(010) TiV₂O₄ surface (P1̄) / r²SCAN+U+rVV10 / γ_surf: 1.4 J/m^2
LiLa3MnO7 (P21/m), (10-2) surface / r²SCAN+U / γ_surf: 1.1 J/m^2
(111) ThSnSe surface (P4/nmm) / r²SCAN+rVV10 / γ_surf: 1.1 J/m^2
(112̄0) NaCa₃RuO₆ surface (R3̄c) / r2SCAN meta-GGA / γ_surf: 1.0 J/m^2